Simulation summary

Crystal, Space group, Theory, Density [g/cm^3], Energy above the convex hull of competing phases [meV atom⁻¹], Cohesive energy [eV atom⁻¹]
NaBC₂O₆, I-42d, r2SCAN, 2.22, 64, 5.71